crystal & system & functional & remark & result \\
\hline
α-cristobalite SiO2(101) with 4.9 single silanols per nm² & reaction O-SiH3* + H → O-SiH2* + H2 (hydrogen abstraction by a radical; following O-H* + SiH3(NiPr2) → O-SiH3* + HNiPr2; the grafted Si is bonded to one O of the surface), 1.63 nm² cell & HSE06-D3(BJ)//r2SCAN+rVV10 & not checked against measurements; no other adsorption site was searched & adsorption energy before reaction (negative if bound) -0.04 eV \\
polar Pca2₁ ZrO2 with cation-site Ga and anion-site F fractions of 6.25% and 3.12% respectively & stress-free, one quasi-random Zr30Ga2O62F2 cell & HSE06 & not checked against measurements & Hill bulk modulus 189 GPa; Hill shear modulus 95 GPa \\